Simulation summary

Compound  System  Theory  Remark  Result
ferroelectric orthorhombic hafnia  Zr(Hf)–Ta(Hf) complex, charge -1, spin 1, about C1 symmetry, nucleus: O with 1 Hf at 2.01 Å, 1 Zr at 2.08 Å and 1 Ta at 2.16 Å, 2.16 Å from the atom with the most spin  PBEsol on HSE06 geometries  the electron may be partly the host's own  isotropic ¹⁷O hyperfine constant A_iso 0.83 MHz; ¹⁷O anisotropic hfi parameter (A∥ − a)/2 1.16 MHz; ¹⁷O quadrupole coupling constant 1.66 MHz; Voronoi spin population of the atom 0.071 electrons
C-type yttria  N(O)–Ge(Y) complex, q = -1, S = 1/2, 6-fold coordinated Y site with a mean O–Y distance of 2.28 Å, approximate C1 symmetry  r2SCAN on HSE06 geometries  this charge is never the stable one  total spin-up minus spin-down population of the Ge atoms 0.46 electrons; total spin-up minus spin-down population of the N atoms 0.16 electrons; total spin-up minus spin-down population of the O atoms 0.34 electrons; total spin-up minus spin-down population of the Y atoms 0.05 electrons
w-aluminum nitride  S(N)–Li(Al) complex, charge +1, spin 1, about Cs symmetry, nucleus: Al with 4 N at 1.87 to 1.89 Å, 1.89 Å from the atom with the most spin, mean of 4 alike  DFT-HSE06  -  quadrupole coupling constant CQ(²⁷Al) -3.62 MHz; asymmetry parameter of the electric-field-gradient (EFG) tensor 0.80; Voronoi spin population of the atom -0.003 electrons; atomic s spin population ρs (PAW sphere) -0.003 electrons; p-orbital spin population in the atom's PAW sphere -0.005 electrons; d-projected spin magnetization within the atom's PAW sphere 0.004 electrons
the reaction HCOOH* → COOH* + H* on Rh(111) precovered with 1.3 (Cp) per nm²  1.57 nm² cell  RPBE//rev-vdW-DF2  any barrier to entering the layer is left out  apparent activation energy relative to the gas-phase reactant 0.58 eV
β-Si3N4(0001) surface terminated with 6.0 NH2 and 6.0 NH per nm²  band of the bend of NH bonded to two Si (the highest in wavenumber of 3 such; one mode per cell) at the reacting site after the step N-H* + HfI4 → N-HfI3* + HI, cell covering 1.5 square nanometres  DFT-PBEsol  not checked against measurements; the product may have lower forms  IIR per cell (E ⊥ surface) 0.3 km/mol
gas-phase ligand-exchange reaction WH2Cl4 + SiH4 → WH3Cl3 + SiH3Cl  -  PW6B95-D3(BJ)//ωB97X-D3(BJ)  not checked against measurements  ΔHr(T = 298 K) -39.2 kJ mol⁻¹
adsorbate-free Pt(111)  C atom (in C2H5; bonded to 2 H and C, and to Pt of the surface) of the adsorbed product of the step ZnEt2 → ZnEt* + Et*, 0.94 nm⁻² coverage  PBEsol ΔSCF on r2SCAN+rVV10 geometries  its lab check passed, but had no case like this; the program warned about the relaxation's electronic state; the product may have lower forms  EB(C 1s) (EF = 0, calibrated to one experimental line) 283.23 eV
amorphous sp²-BN  reaction B-N + H2S → B-SH + H-N of one molecule with one B-N bond, bond selected as typical, B–N distance 1.51 Å, first shell of 3 N for the attacked B and 3 B for the leaving N, B–N–B angles involving the bond 102°, 125°  transition-state theory on r2SCAN+rVV10  not checked against measurements; the glass is a bond-switching model; the highest of 3 saddles; rough, as the saddle's unstable mode wasn't resolved; a higher saddle may lie on the way; no tunnelling or back reaction  log10 of the attempt frequency in s⁻¹ at 25 °C, including the zero-point energy factor 11.6; lg k at 400 °C (rate constant k in s⁻¹, reactant molecule already beside the bond) -10.7; log10 of the rate in s⁻¹, normalized per bond, at the equilibrium gas loading for 1 bar and 400 °C -18.3; log10 of the attempt frequency in s⁻¹ at 400 °C, including the zero-point energy factor 12.0; lg k at 900 °C (rate constant k in s⁻¹, reactant molecule already beside the bond) -0.9; log10 of the rate in s⁻¹, normalized per bond, at the equilibrium gas loading for 1 bar and 900 °C -8.5
α-calcium fluoride  La(Ca), net spin moment: 0 μB for charge -1, 1 μB for charge -2  DFT-r2SCAN  one charge would lose its carrier to a band  offset ΔQ of the potential energy curve minima for charge states -1 and -2 1.50 amu^½ Å; ΔR_max between charge states -1 and -2 0.08 angstrom
the aqueous oxidation of the Si-Si bond of SiH2-Si on an edge of a ten-atom cage cut from silicon and capped with H, as on a (100) face (a cluster model of silicon) by peracetic acid with HF  3 further explicit waters, etchant at 1 mol/L, its parts already together, an alternative to the lowest path found, one-step oxidation  LC-ωPBE-D3(BJ)/SMD//B3LYP-D4  this method missed its lab check  activation free energy at 25 °C (largest rise from the reactants or any earlier minimum) 138.8 kJ mol⁻¹
water attack on cluster-modeled SiO2 (Si(OSiH3)(OH)2-OSiH3) with Si-O bond rupture in aqueous solution  extra explicit H2O: 2, medium: pure water, mechanism: associative  DLPNO-CCSD(T)/CBS//B3LYP-D4 plus ωB97M-V/SMD solvation  this method missed its lab check; the change with temperature is unreliable  base-10 logarithm of the per-bond Eyring rate (s⁻¹) in neat water at 80 °C -4.1; base-10 logarithm of the per-bond Eyring rate (s⁻¹) in neat water at 160 °C -3.0
surface reaction AlCl3(ads) → AlCl2(ads) + Cl(ads) on Al/Sc-terminated Al3Sc(111) initially covered with 7.7 Br adatoms per nm²  1.16 nm² of surface per periodic cell  harmonic transition-state theory on rev-vdW-DF2  this method missed its lab check on clean surfaces' barriers; the saddle has no imaginary mode on a rigid slab; may be too fast, as any rise to the separated fragments isn't counted  log10 kf(200 °C) in s⁻¹ -0.9; log10 kf(300 °C) in s⁻¹ 1.3; log10 kf(400 °C) in s⁻¹ 2.9; log10 of the reactive uptake coefficient at 300 °C, excluding site blocking by the layer -9.9